| crystal | symmetry | case | method | result |
|---|---|---|---|---|
| NiCoC2 | P4/mmm, tetragonal | - | AM05 | energy of formation 1.22 eV/atom |
| GaIn3Se4 | P3m1, trigonal | +2% biaxial strain in the (0001) plane, other dimensions held | r2SCAN+D4 | mean electron mass 0.10 m_e |